First-principles data

Task: estimate the DFT (r2SCAN) result for tetragonal O5Sr4Tl (space group I4/m).
Answer: bulk modulus 92 GPa